* Cd4MnSe4Te in I-4: HSE a-axis lattice constant 9.773 Å, c-axis length 6.180 Å